Calculated properties

crystal, symmetry, case, method, remark, result
Ca₂GeS₄, "Fddd, no. 70", -, GGA-PBEsol, -, mean electron effective mass 0.57 m_e
O₃Pm₂, "P3̄m1, no. 164", "neutral missing promethium atom (VPm), 30-atom simulation cell, Pm-rich chemical potentials", HSE, doubtful: it includes the strain energy of another functional's geometry, formation energy 13.8 eV
AsLa₂Se, "I4₁/amd, no. 141", "(001) slab, film 9.1 angstroms in thickness", r²SCAN, -, surface energy 0.6 J/m2
I₆NbV, "P3̄1m, no. 162", "neutral vanadium-on-iodine antisite defect, 24 atoms/cell", r2SCAN+D3(BJ)-ATM, doubtful: the cell isn't fully relaxed, net spin moment of the cell 10 μB; largest spin moment on one atom 2.638 μB
IrRh₂Ta₃, "P4/mmm, no. 123", "neutral missing tantalum atom (VTa) (next to 8 Rh and 4 Ta), 24 atoms/cell", GGA-PBEsol, -, density of states within about 0.4 eV of the Fermi level 0.723 states/eV per atom
Hg₂ORb₄, "C2/m, no. 12", -, r²SCAN, -, volume 39 Å³/atom
AgAu₃Sr₂, "Cm, no. 8", "(010) slab, film 9.4 angstroms in thickness", r²SCAN, -, work function 3.3 eV
Pt2Zn3Sn2, P63/mmc, "In substituting for Zn (9-fold site), 1 in 18", r2SCAN+SOC, doubtful: it includes the strain energy of another functional's geometry, substitution energy 0.5 eV
BaS₄Ti, "C2/c, no. 15", "(110) slab, film 12.7 angstroms in thickness", GGA-PBEsol, -, computed band gap 1.3 eV
Hf₂MnRh, "P4/mmm, no. 123", -, optB88-vdW, -, density of states within about 0.2 eV of the Fermi level 0.257 states/eV per atom
Hf₂MoPt, "P4/mmm, no. 123", "neutral oxygen in an interstitial position (Oᵢ), 32-atom cell, μ_i = μ_i(pure element)", r²SCAN, doubtful, formation energy -1.7 eV
ClFeLiMoO₄, "P2₁/m, no. 11", "silver-for-iron substitution (AgFe), site fraction 1/4", r2SCAN+rVV10, -, net spin moment of the cell 13 μB; largest spin moment on one atom 3.747 μB